First-principles data

Calculations on an F atom (in F4Mo; bonded to Mo; accepting an H bond from O; one of 4 alike) of the adsorbed product of the step O-H* + O-MoF5* → (O)2MoF4* + HF (earlier: MoF6 binds at O-H and loses F as HF) on hydroxylated α-Al2O3(0001), with 15.3 bridging OH per nm² (coverage 0.73 per nm²) with r2SCAN on r2SCAN+rVV10 geometries (remark: the product may have lower forms) yield a Bader charge of F (ground state) of -0.65 e, a Bader charge of F (with the core hole, counting its charge) of 0.01 e, an adsorbate's gain of Bader electrons with the core hole (which overstates the charge transfer) of 0.36 and a range of the initial-state F 1s shifts over the like atoms (highest less lowest) of 0.41 eV.
With r2SCAN on r2SCAN+rVV10 geometries, we obtain for an F atom (bonded to Hf; one of 3 alike) of intact adsorbed HfF4 on dried amorphous SiO2 surface with strained, exposed Si and a free OH density of 1.4 nm⁻² (θ = 0.69 nm⁻²) (remark: one small patch, and a learned potential made the glass; the surface is metastable, as it has a lower form; partly dissociated, with a bond stretched by over 18%; at best metastable, as a reacted form is lower) a Bader charge of F (ground state) of -0.69 e, a Bader charge of F (with the core hole, counting its charge) of 0.05 e, an adsorbate's gain of Bader electrons with the core hole (which overstates the charge transfer) of 0.16 and a range of the initial-state F 1s shifts over the like atoms (highest less lowest) of 0.29 eV.
Calculations on the (F_{C} + F_{i}) complex in 4H-SiC (4H polytype, charge +2, on the C site with 4 Si at 1.89 Å, atom: F with 2 Si at 1.76 to 1.77 Å and 1 F at 2.03 Å, part of the defect) with DFT (r2SCAN) yield a Bader charge of F (ground state) of -0.94 e.
Calculations on an F atom (bonded to Si; F-Si 1.65 Å; one of 2 alike) of intact adsorbed SiF4 on β-Si3N4(0001) surface with 6.0 NH2 and 6.0 NH groups per nm² (θ = 0.67 nm⁻²) with r2SCAN on r2SCAN+rVV10 geometries yield a Bader charge of F (ground state) of -0.85 e, a Bader charge of F (with the core hole, counting its charge) of -0.02 e and an adsorbate's gain of Bader electrons with the core hole (which overstates the charge transfer) of 0.11.
Calculations on an F atom (bonded to 3 Mo of the surface) of the adsorbed product of the step WF5* → WF4* + F* (earlier: WF6 dissociates at its bond to F) on adsorbate-free Mo(110) (θ = 0.89 nm⁻²) with r2SCAN on r2SCAN+rVV10 geometries (remark: the product may have lower forms) yield a Bader charge of F (ground state) of -0.75 e, a Bader charge of F (with the core hole, counting its charge) of -0.08 e and an adsorbate's gain of Bader electrons with the core hole (which overstates the charge transfer) of 0.37.
Calculations on an F atom (bonded to W; accepting an H bond from O; one of 4 alike) of intact adsorbed WF6 on a-InGaZnO4 with OH coverage of 6.9 nm⁻² (θ = 0.86 nm⁻²) with r2SCAN on r2SCAN+rVV10 geometries (remark: one small patch, and a learned potential made the glass; the surface is metastable, as it has a lower form; a bond of the surface opens) yield a Bader charge of F (ground state) of -0.65 e, a Bader charge of F (with the core hole, counting its charge) of 0.03 e, an adsorbate's gain of Bader electrons with the core hole (which overstates the charge transfer) of 0.21 and a range of the initial-state F 1s shifts over the like atoms (highest less lowest) of 0.23 eV.
With r2SCAN on r2SCAN+rVV10 geometries, we obtain for a surface F atom (bonded to 4 La; 2.3 Å below the surface's top heavy atom; one of 4 alike) of fluorinated hexagonal La2O3(0001), with 15.0 F per nm² (remark: one of several forms of this termination; the surface is metastable, as it has a lower form) a Bader charge of F (ground state) of -0.82 e and a range of the initial-state F 1s shifts over the like atoms (highest less lowest) of 0.19 eV.
Calculations on an F atom (bonded to Mo, and to W of the surface; one of 2 alike) of intact adsorbed MoF6 on adsorbate-free W(110) (θ = 0.88 nm⁻²) with r2SCAN on r2SCAN+rVV10 geometries (remark: partly dissociated, with a bond stretched by over 18%; at best metastable, as a reacted form is lower) yield a Bader charge of F (ground state) of -0.70 e and a range of the initial-state F 1s shifts over the like atoms (highest less lowest) of 0.06 eV.
With r2SCAN on r2SCAN+rVV10 geometries, we obtain for an F atom (bonded to Si of the surface) of reacted SiF4 (split into F3Si (on Si) and F (on Si)) on bare NiSi (010) substrate (Pnma axes, b < a, c) (θ = 0.89 nm⁻²) (remark: the thin slab distorts; the surface is metastable, as it has a lower form; other products may be lower) a Bader charge of F (ground state) of -0.87 e, a Bader charge of F (with the core hole, counting its charge) of -0.09 e and an adsorbate's gain of Bader electrons with the core hole (which overstates the charge transfer) of 0.35.
With r2SCAN on r2SCAN+rVV10 geometries, we obtain for a surface F atom (bonded to Hf of the adsorbate; 0.1 Å above the adsorbate-free surface's top heavy atom) beside reacted HfCl4 (split into Cl3FHf (with F from the slab, on F) and Cl (on Si)) on Si(111), with one F on each top Si atom (coverage 0.87 per nm²) (remark: an idealized termination; other products may be lower) a Bader charge of F (ground state) of -0.73 e and a Bader charge of F (with the core hole, counting its charge) of -0.02 e.
Calculations on an F atom (bonded to 2 Al of the surface) of reacted SF6 (split into F3S (on Ni) and 3 × F (on Al)) on pristine NiAl (110) facet (θ = 1.08 nm⁻²) with r2SCAN on r2SCAN+rVV10 geometries (remark: other products may be lower) yield a Bader charge of F (ground state) of -0.93 e, a Bader charge of F (with the core hole, counting its charge) of -0.16 e and an adsorbate's gain of Bader electrons with the core hole (which overstates the charge transfer) of 0.30.
With r2SCAN on r2SCAN+rVV10 geometries, we obtain for an F atom (bonded to Ge, and to Cu of the surface; F-Ge 1.82 Å, F-surface Cu 2.11 Å) of intact adsorbed GeF4 on bare Cu(111) (coverage 1.14 per nm²) (remark: at best metastable, as a reacted form is lower) a Bader charge of F (ground state) of -0.72 e, a Bader charge of F (with the core hole, counting its charge) of -0.04 e and an adsorbate's gain of Bader electrons with the core hole (which overstates the charge transfer) of 0.49.
With DFT (r2SCAN), we obtain for the (F_{O} + F_{O}) complex in orthorhombic Si2N2O (Cmc2_1, orthorhombic) (charge 0, atom: F with 2 Si at 1.76 to 1.81 Å, part of the defect) a Bader charge of F (ground state) of -0.92 e.
Calculations on F_{i} diffusion in cubic Ru-Al compound RuAl (Pm-3m, cubic) (at the highest-energy saddle point for 3D diffusion, F coordinated by 3 Al and 2 Ru) with DFT (r2SCAN) yield a Bader charge of F of -0.97 e and a Bader volume of F of 8.7 Å³.
Calculations on an F atom (bonded to C; one of 2 alike) of intact adsorbed CF2 on adsorbate-free Ir(111) (θ = 0.98 nm⁻²) with r2SCAN on r2SCAN+rVV10 geometries yield a Bader charge of F (ground state) of -0.66 e, a Bader charge of F (with the core hole, counting its charge) of 0.01 e and an adsorbate's gain of Bader electrons with the core hole (which overstates the charge transfer) of 0.64.
With r2SCAN on r2SCAN+rVV10 geometries, we obtain for an F atom (in F5W; bonded to W; one of 3 alike) of reacted WF6 (split into F5W (on Co and Si) and F (on Si)) on clean CoSi2(111) surface with Si–Co–Si trilayer termination (θ = 0.91 nm⁻²) (remark: other products may be lower) a Bader charge of F (ground state) of -0.58 e, a Bader charge of F (with the core hole, counting its charge) of 0.03 e and an adsorbate's gain of Bader electrons with the core hole (which overstates the charge transfer) of 0.80.